Calculated properties

Formula & Symmetry & Case & Method & Remark & Result \\
\hline
InGaZnO$_{4}$ & P2/m & $\mathrm{N_{i}}$ diffusion, with its cations ordered, path: the lowest for long-range travel along one line, charge +3 & DFT (PBEsol) & not checked against measurements & migration barrier 0.89 eV \\
TaN & P-6m2 & Ag diffusing by the vacancy mechanism, on the N sublattice, in a pair with one N vacancy & r2SCAN meta-GGA & not checked against measurements; an upper bound; activation energies built on it missed their lab check & migration barrier (within the (001) plane) 3.97 eV; upper bound on the migration barrier (in all three dimensions) 4.70 eV; top of the highest hop in which the guest moves (above the lowest guest-vacancy pair) 1.29 eV \\
zinc-blende GaSb & F-43m & $\mathrm{O_{i}}$ diffusion, path: the lowest for long-range travel, charge 0 & HSE06 hybrid DFT & not checked against measurements & migration barrier 1.42 eV; migration volume (positive if pressure raises the barrier) -0.2 Å³; slope of the migration barrier with tensile biaxial strain in the (001) plane (minimum over orientations) -15 meV/%; slope of the migration barrier with tensile biaxial strain in the (001) plane (maximum over orientations) 33 meV/%; slope of the migration barrier with tensile strain under uniaxial stress along [110] (minimum over orientations) -7 meV/%; slope of the migration barrier with tensile strain under uniaxial stress along [110] (maximum over orientations) 29 meV/% \\
single Mo adatom on the Al-terminated C2/m Al$_{8}$Mo$_{3}$(100) surface & - & ideally cut slab, termination of lowest surface energy, bulk cell with β = 101° & RPBE & the same calculation in r2SCAN missed its lab check on pure metals' adatoms; its lowest form is Mo on Al's site plus Al adatom; uses lower magnetic states in which it wasn't relaxed & migration barrier (along [0-10]) 1.68 eV; activation energy of diffusion, formation plus migration (along [0-10], stoichiometric crystal at 300 °C) 2.68 eV; migration barrier counted from the lowest metastable state on its path (along [0-10]) 1.43 eV \\
the La adatom on Si-terminated ThSi2-type LaSi2(112) & - & ideal cut, lowest-energy termination & RPBE & the same calculation in r2SCAN missed its lab check on pure metals' adatoms; uses lower magnetic states in which it wasn't relaxed; this ideal face wouldn't be stable in equilibrium & migration barrier (across [-110]) 1.09 eV; activation energy of diffusion, formation plus migration (across [-110], stoichiometric crystal at 300 °C) 3.90 eV \\
zinc-blende GaP & F-43m & Ti–vacancy pair moving on the Ga sublattice, path: the lowest for long-range travel, charge -2 & r2SCAN meta-GGA & not checked against measurements & migration barrier 1.96 eV; migration volume (positive if pressure raises the barrier) 0.5 Å³; slope of the migration barrier with tensile biaxial strain in the (001) plane (minimum over orientations) -54 meV/%; slope of the migration barrier with tensile biaxial strain in the (001) plane (maximum over orientations) 59 meV/%; slope of the migration barrier with tensile strain under uniaxial stress along [110] (minimum over orientations) -41 meV/%; slope of the migration barrier with tensile strain under uniaxial stress along [110] (maximum over orientations) 49 meV/% \\
Al$_{3}$Nb & I4/mmm & Al vacancy, Al3Ti-type structure & RPBE & the same calculation in r2SCAN missed its lab check on diffusion in compounds & migration barrier (in the basal plane) 0.90 eV; activation energy of diffusion, formation plus migration (in the basal plane, stoichiometric crystal at 300 °C) 2.65 eV; migration barrier counted from the lowest metastable state on its path (in the basal plane) 0.49 eV; migration barrier (along c) 1.17 eV; activation energy of diffusion, formation plus migration (along c, stoichiometric crystal at 300 °C) 2.92 eV \\
RhSi & Pnma & Rh self-interstitial & DFT (PBEsol) & the same calculation in r2SCAN missed its lab check on diffusion in compounds & migration barrier (along b) 0.93 eV; activation energy of diffusion, formation plus migration (along b, stoichiometric crystal at 300 °C) 4.03 eV \\